formula & space group & case & theory & result \\
\hline
Ti$_3$PtS$_8$ & R$\bar{3}$m, No. 166 & +4.5% (0001) biaxial strain, out-of-plane dimension fixed & GW (G0W0@HSE06) & theoretical band gap 1.48 eV \\
Ta$_2$Mn$_4$GeSi & P4/mmm, No. 123 & keeping the V$_2$Mn$_4$GeSi lattice & DFT-HSE06 & elastic constant C$_{33}$ 695.2 GPa; elastic constant C$_{44}$ 96.89 GPa; ν$_{VRH}$ 0.333; longitudinal wave speed c$_L$ in a polycrystal 6.913 km s⁻¹; transverse elastic wave velocity in the polycrystal 3.459 km s⁻¹; Debye temperature (elastic) 515.5 K \\
In$_3$GaAl$_2$N$_6$ & Pm, No. 6 & ordering with Pm symmetry, 38% of pairs unlike & PET-MAD-S 1.6 (machine-learned potential) & mean atomic volume 12.9 Å³/atom \\
ScZr$_3$Co$_8$ & R3m, No. 160 & - & DFT-r2SCAN & mean atomic volume 13.2 Å³/atom \\
Nb4Al3 & I4/mmm & +3% biaxial strain in the (001) plane & mTASK & mean density of states in a window of roughly ±0.2 eV centred on E$_F$ 0.797 states/eV per atom \\
LaY$_2$ScP$_4$ & Imma, No. 74 & ordering with Imma symmetry, 62% of pairs unlike & DFT-PBEsol & mean atomic volume 22.3 Å³/atom \\
Ti$_2$V$_2$C$_3$ & R$\bar{3}$m, No. 166 & - & PET-OMat-S (machine-learned potential) & heat of formation -0.59 eV per atom \\
AgCuSeO$_4$ & I$\bar{4}$, No. 82 & - & rVV10 & theoretical band gap 0.00 eV \\
Ti$_6$GaSi & P$\bar{6}$m2, No. 187 & - & DFT-PBEsol & heat of formation -0.44 eV per atom \\
B5AlN4P2 & R3 & -0.5% biaxial strain in the (0001) plane & DFT-HSE06 & mean atomic volume 8.8 Å³/atom \\
AuBi & P21/m & - & WC & mean atomic volume 24.2 Å³/atom \\
Mo$_2$ReSnS$_8$ & Amm2, No. 38 & - & HSE06+D3(BJ) & theoretical band gap 0.00 eV \\
ScPt2Cd & P4/mmm & at 20 GPa & DFT-r2SCAN & volumetric strain -9.586 % \\
Rb$_2$MnFeC$_6$N$_6$ & Fm$\bar{3}$m, No. 225 & - & PET-OMat-S (machine-learned potential) & mean atomic volume 15.6 Å³/atom \\
MoCr$_4$Ga & F$\bar{4}$3m, No. 216 & - & r2SCAN+rVV10 & mean atomic volume 12.5 Å³/atom \\
TiW$_5$ & C2/m, No. 12 & - & DFT-PBEsol & K$_0$ 282 GPa \\